{"formula": "CaB2C2", "sg": "#58", "xc": "HSE06 hybrid DFT", "formation enthalpy [eV/atom]": -0.25}
{"formula": "V4SeS7", "sg": "R3m", "xc": "rev-vdW-DF2", "remark": "doubtful: it includes the strain energy of another functional's geometry", "formation enthalpy [eV/atom]": -0.98}
{"formula": "V2BaAs2O11", "sg": "#166", "xc": "r2SCAN+D3(BJ)", "formation enthalpy [eV/atom]": -2.08}
{"formula": "Si3Al5", "sg": "#65", "xc": "PET-OMAD-S (machine-learned potential)", "formation enthalpy [eV/atom]": 0.11}
{"formula": "HfTiNS", "sg": "P-3m1", "xc": "HSE06 hybrid DFT", "remark": "doubtful: it includes the strain energy of another functional's geometry", "formation enthalpy [eV/atom]": -1.62}
{"formula": "V2GaCrO8", "sg": "#12", "xc": "DFT (PBEsol)", "formation enthalpy [eV/atom]": -2.20}
{"formula": "perovskite KZnF3", "sg": "Pm-3m", "xc": "DFT-LDA", "formation enthalpy [eV/atom]": -2.92}
{"formula": "Ag4Li2InGa", "sg": "P4/mmm", "xc": "PET-OMat-S (machine-learned potential)", "formation enthalpy [eV/atom]": -0.24}
{"formula": "Ga5Au", "sg": "#189", "xc": "PET-OMat-S (machine-learned potential)", "formation enthalpy [eV/atom]": -0.01}
{"formula": "YScPt4Zn6", "sg": "Immm", "xc": "MACE-MPA-0 (machine-learned potential)", "formation enthalpy [eV/atom]": -0.71}
{"formula": "In2NP", "sg": "#156", "xc": "rSCAN", "formation enthalpy [eV/atom]": -0.06}
{"formula": "Fe2BC", "sg": "#38", "xc": "DFT (PBEsol)", "formation enthalpy [eV/atom]": -0.02}
{"formula": "Pt4Fe", "sg": "#87", "xc": "TM", "remark": "doubtful: it includes the strain energy of another functional's geometry", "formation enthalpy [eV/atom]": -0.12}
{"formula": "SnIn2Se", "sg": "#122", "xc": "DFT-LDA", "formation enthalpy [eV/atom]": -0.18}
{"formula": "AgCuRbFrTe2", "sg": "#12", "xc": "optB88-vdW", "remark": "doubtful: it includes the strain energy of another functional's geometry", "formation enthalpy [eV/atom]": -0.64}
{"formula": "AlInSc2N4", "sg": "#12", "xc": "rSCAN", "remark": "doubtful: it includes the strain energy of another functional's geometry", "formation enthalpy [eV/atom]": -1.37}
{"formula": "AuSr3N", "sg": "#221", "xc": "TM", "formation enthalpy [eV/atom]": -0.49}
{"formula": "Zn2BeGe3As6", "sg": "#5", "xc": "r2SCAN+SOC", "remark": "doubtful: it includes the strain energy of another functional's geometry", "formation enthalpy [eV/atom]": -0.22}
{"formula": "TlHgInCl6", "sg": "P312", "xc": "PET-MAD-S 1.6 (machine-learned potential)", "formation enthalpy [eV/atom]": -1.16}
{"formula": "YLa2Mg", "sg": "#119", "xc": "r2SCAN+SOC", "formation enthalpy [eV/atom]": 0.01}
{"formula": "MnCr3Hf2", "sg": "#166", "xc": "MACE-MPA-0 (machine-learned potential)", "formation enthalpy [eV/atom]": -0.16}
{"formula": "Sn3Zn3Sb4P2", "sg": "#8", "xc": "DFT (PBEsol)", "remark": "doubtful: it relaxed to a cell whose proportions differ from the given one's by over 8%", "formation enthalpy [eV/atom]": -0.02}
{"formula": "MoSi2C3", "sg": "#186", "xc": "DFT-LDA", "formation enthalpy [eV/atom]": 0.11}
{"formula": "PdNiCa", "sg": "#74", "xc": "MS-PBEl", "remark": "doubtful: it includes the strain energy of another functional's geometry", "formation enthalpy [eV/atom]": -0.37}